Calculated properties

r²SCAN run on oxygen-vacancy–nitrogen complex near the interface of an amorphous Al2O3 film on amorphous InGa3Zn2O8, 1.1 Å into the a-InGa3Zn2O8 from interface 1 (remark: one site in one model; a metastable level in HSE06; the glass itself may hold the carrier; the same calculation in HSE06 missed its lab check) finished: transition level above valence band of amorphous InGa3Zn2O8 (0/-1) = 0.73 eV
HSE06 run on O-vacancy defect near the interface of an amorphous HfO2 film on amorphous InGa3Zn2O8, site in the amorphous HfO2 film, 1.0 Å off interface 1, CN = 3 (Hf) (remark: one site in one model; one charge is only metastable; this method missed its lab check) finished: transition level above valence band of amorphous InGa3Zn2O8 (+1/0) = 3.94 eV, transition level below conduction band of amorphous InGa3Zn2O8 (+1/0) = -1.08 eV, transition level above valence band of amorphous HfO2 (+1/0) = 3.39 eV, transition level below conduction band of amorphous HfO2 (+1/0) = 2.17 eV